DFT (PBE) run on MgZnHF3 (space group Cmcm), (110) surface, 13.5 Å film finished: conduction band minimum below the vacuum level = 2.20 eV
DFT (PBEsol) run on MgPbCSe (112̄0) (space group R3m, #160), slab thickness = 5.9 Å (remark: doubtful: the cells may differ in a second way, such as a distortion that only some of them made, so their differences needn't come from the stated change) finished: conduction band minimum below the vacuum level = 3.92 eV
WC run on InGa2Al3As6 (space group Cm), (010) surface, 12.2 Å film finished: conduction band minimum below the vacuum level = 4.15 eV
DFT (PBEsol) run on alpha-PbO2-type tin dioxide (100) (space group Pbcn, #60), slab thickness = 7.2 Å finished: conduction band minimum below the vacuum level = 6.69 eV; vs observed: SnO2 (P42/mnm): electron affinity = 5 eV
revPBE+D3(BJ) run on ordered GaP₀.₅As₀.₅ (100) (space group Pmn2₁, #31), slab thickness = 4.0 Å finished: conduction band minimum below the vacuum level = 3.64 eV
DFT (PBEsol) run on 2H-gallium phosphide (101̄0), slab thickness = 9.9 Å finished: conduction band minimum below the vacuum level = 3.80 eV; vs observed: GaP (F-43m): electron affinity = 4 eV (300 K)
PBE+D3(BJ) run on alpha-sodium disulfide (101̄0), slab thickness = 17.5 Å finished: conduction band minimum below the vacuum level = 3.60 eV
DFT (PBE) run on Ag2O3 (space group Fdd2), (010) surface, 6.5 Å film finished: conduction band minimum below the vacuum level = 6.48 eV
HSE06@PBE run on BeZnO₂ (110) (space group I4̄2d, #122), slab thickness = 7.6 Å finished: conduction band minimum below the vacuum level = 3.33 eV
r2SCAN meta-GGA run on baddeleyite (zirconia), (010) facet, slab thickness = 5.2 Å finished: conduction band minimum below the vacuum level = 1.34 eV; vs observed: ZrO2 (phase not stated): electron affinity = 2.5 eV
r2SCAN+SOC run on alpha-tin (110) (space group Fd3̄m, #227), H-terminated 11.8 Å slab finished: conduction band minimum below the vacuum level = 4.31 eV
PBE+D3 run on ordered AlTe₀.₅Se₀.₂₅S₀.₂₅, two-dimensional structure finished: conduction band minimum below the vacuum level = 3.81 eV
DFT-LDA run on ordered In₀.₅Ga₀.₅As₀.₅Sb₀.₅ (112̄0) (space group R3m, #160), slab thickness = 6.4 Å finished: conduction band minimum below the vacuum level = 4.97 eV
DFT (PBEsol) run on ZnO (zinc oxide), (101̄0) facet, slab thickness = 11.2 Å finished: conduction band minimum below the vacuum level = 4.97 eV; vs observed: electron affinity = 4.6 eV (single crystal, (10-10) face, sputtered and annealed, extrapolated to time zero after annealing, ARUPS)
DFT (PBE) run on ordered Cd₀.₂Hg₀.₂Zn₀.₆S (112̄0) (space group R3m, #160), slab thickness = 3.9 Å finished: conduction band minimum below the vacuum level = 3.32 eV
DFT (PBEsol) run on WSSe (space group R3m, #160), two-dimensional structure, layer count 1 (remark: doubtful) finished: conduction band minimum below the vacuum level = 4.01 eV